HSE06 on r2SCAN geometries gives an O atom (bonded to 1 In, 1 Ga and 1 Zn at 1.86 to 2.05 Å) in InGaZnO4 (amorphous, low density, 4.75 g/cm³) (defect-free quenched configuration #7) (remark: such values missed their lab check; a learned potential made the glass) a ¹⁷O NMR quadrupolar coupling parameter C_Q of 4.29 MHz.